Calculated properties

| Crystal | Symmetry | System | Theory | Remark | Result |
|---|---|---|---|---|---|
| Ge on Sn's site beside a vacancy of S in free-standing monolayer 1T-SnS2 | - | - | r²SCAN+rVV10 | not checked against measurements | binding energy of the complex for neutral pair from neutral constituents (positive if bound) 0.38 eV |
| I41/amd TiO₂ (anatase) as a freestanding (100) slab 8 cation layers thick | - | (2×1) surface cell of 72 Å², 4 HF adsorbed per side | one-shot HSE06 on r²SCAN+rVV10 orbitals and geometries | not checked against measurements | surface energy per unit area (mean of both faces, relative to the crystal and free HF at 0 K) -0.43 J/m2; energy of adsorption on the initially bare film, per HF (negative when energetically favoured) -1.261 eV |
| LuPdAl | P-62m | - | RPBE + Boltzmann transport | the same calculation in r2SCAN missed its lab check; the phonons aren't converged; the lattice has imaginary phonons at 295 K in one or more functionals | a-axis phonon-limited resistivity at 673 K 93.4 μΩ cm; phonon-limited electrical resistivity along c at 673 K 42.7 μΩ cm; phonon-limited electrical resistivity at 673 K, averaged over directions 66.9 μΩ cm |
| gaseous Y(MeCp)2 | - | name: bis(methylcyclopentadienyl)yttrium | r²SCAN-D4//ωB97X-D3(BJ) | not checked against measurements | vertical ionization energy 4.68 eV; adiabatic IP 4.65 eV; EA_v 0.35 eV; EA_adiab 0.43 eV; anion VDE 0.45 eV |
| gaseous CBr3 | - | - | PBE0-D3(BJ) | - | C-L bond length (L bound through Br) 1.862 Å; IAO atomic charge at the C centre -0.32 e; net Bader charge on the C center -0.11 e |
| gaseous Cr(hfac)3 | - | hfac: hexafluoroacetylacetonato | ωB97M-V//PBE0-D3(BJ) | - | spin multiplicity 2S+1 of the electronic ground state 4 |
| vanadium (V) | Im3̄m | oxygen interstitial, lowest-energy site, O coordinated by 6 V, relative to gas-phase O₂ | r²SCAN+rVV10 on rescaled r²SCAN geometries | the same calculation in r2SCAN missed its lab check on heats of solution; run without spin, though r2SCAN would give the crystal moments | dissolution energy neglecting zero-point vibrations -4.92 eV; solution energy with zero-point vibrational energy (ZPVE) evaluated at the r2SCAN level -4.88 eV |
| reaction Ru(Me-amd)(CO)* → Ru(Me-amd)* + CO* on Ru(10-11) | - | Me-amd: N,N'-dimethylacetamidinate | RPBE//rev-vdW-DF2 | this method puts whole depositions too far uphill; close to its periodic image, so may depend on the cell's size | reaction energy with each species adsorbed separately -0.12 eV |
| bare Cu(111) | - | reaction RuCpEt(CO)2 → Ru(C5H5)(CO)2* + Et* (RuCpEt(CO)2 = dicarbonyl(cyclopentadienyl)(ethyl)ruthenium), 0.88 nm² cell, gas at 10 Pa | transition-state theory on rev-vdW-DF2//r²SCAN+rVV10 | this method missed its lab check on sticking probabilities; a lower path may exist; the saddle may be that of another motion; with estimated vibrations | activation energy for reaction out of the adsorbed state from the Arrhenius equation at 250 °C 0.96 eV; base-10 logarithm of the unimolecular rate constant from the adsorbed state in s⁻¹ at 250 °C 2.4; base-10 logarithm of the reverse rate coefficient in s⁻¹ at 250 °C -1.7; log10 of the reactive sticking probability at 250 °C -9.5 |
| amorphous Si3N4 with 4.3 NH2 and 4.3 NH per nm², carrying the product of N-H* + Ru(EtCp)(dmpd) → N-Ru(EtCp)* + Hdmpd | - | reaction Ru(EtCp)* + H2 → RuH(EtCp)* + H* (with that H on an atom that held the fragment), in-plane cell area 1.16 nm² | r²SCAN+rVV10 | not checked against measurements; a higher saddle may lie on the way; an unconfirmed saddle; its edge-sharing tetrahedra may be unusually reactive; one patch of a glass that a learned potential made; the precursor's own reaction is doubtful; the reference surface relaxed to a lower form; the slab has a lower form | saddle-point energy relative to the isolated reactants 0.62 eV |
| bare (110)-oriented molybdenum surface | - | ordered monolayer of the phosphonic acid C11H25O3P (R-PO(OH)2 → RPO3H* + ½ H2, R = undecyl), packing density 4.09 molecules/nm², 2 per supercell | BEEF-vdW on rev-vdW-DF2 geometries | this kind of calculation missed its lab check; such changes were mostly too negative | ΔΦ -2.21 eV |
| an isolated pair of neutral Kr and In atoms | - | lowest electronic state found, relative to the separate atoms | scalar-relativistic r²SCAN | not checked against measurements | E_int at R = 2.2 Å 2.722 eV; E_int at R = 2.4 Å 1.359 eV; E_int at R = 2.6 Å 0.659 eV; E_int at R = 2.8 Å 0.299 eV; E_int at R = 3 Å 0.118 eV; E_int at R = 3.25 Å 0.018 eV |